Calculated properties

Task: estimate the LAK with a full core hole on r2SCAN geometries result for an O atom (neighbours Zn at 1.90 Å (which has 3 O), Ga at 1.96 Å (5 O), In at 2.23 Å (5 O), In at 2.49 Å (5 O); 3.26 Å from the defect) at an O vacancy (charge +2; the missing O was bonded to 1 Ga and 2 Zn; nearest metals Zn at 2.1 Å, Zn at 3.1 Å, Zn at 3.3 Å, Zn at 3.4 Å and In at 3.4 Å) in amorphous InGaZnO₄ with a low mass density of 5.24 g cm⁻³ (1 eV broadening, energy scale calibrated to ZnO's measured peak) (remark: such values missed their lab check; a learned potential made the glass; includes a lasting rearrangement of the glass).
Answer: onset of the O K-edge absorption (where the cross-section reaches 0.25 Mb) 531.22 eV, centroid of the O K-edge absorption (over 528 to 548 eV) 538.46 eV, peak energy of the O K-edge absorption (1st of 2 peaks) 534.1 eV and peak energy of the O K-edge absorption (2nd of 2 peaks) 538.8 eV